Simulation summary

- 4H-SiC [P63mc], started as P63mc: PBEsol relative energy E_rel (reference: R3m structure) -1.02 meV atom⁻¹